Computed values

Compound	Symmetry	Method	Mean atomic volume [Å^3/atom]
Hf₄CoCu₃	Pmm2, #25	r2SCAN meta-GGA	17
CaPtGa₆	P4/mmm, #123	r2SCAN meta-GGA	19
CaMn₃Al₉	C2/m, #12	r2SCAN meta-GGA	16
Ce4ThN5	I4/m	r2SCAN meta-GGA	17
C₁₃H₁₇N₃O₄	P1̄, #2	r2SCAN+rVV10	8
NaTlZn₂F₆	P4/mmm, #123	r2SCAN meta-GGA	13
FrIrGe	P4/nmm, #129	r2SCAN+rVV10	28
CrZrSe₄	P2/m, #10	r2SCAN+rVV10	23
Zr₅Al	P6̄2m, #189	r2SCAN meta-GGA	22
Cs₃TmY₂S₆	C2/m, #12	r2SCAN+rVV10	28
CaRuO4F	C2/m	r2SCAN meta-GGA	17
La₈CoRuPd₂	P2/m, #10	r2SCAN meta-GGA	33
AgCuNi₂F₈	Cmmm, #65	r2SCAN+U	12
LiAlP₄O₁₂	Pbcn, #60	r2SCAN meta-GGA	13
LiPa₂Pt₃	C2/m, #12	r2SCAN meta-GGA	19
Tl₃MnIn₃I₈	R3̄m, #166	r2SCAN+U+rVV10	43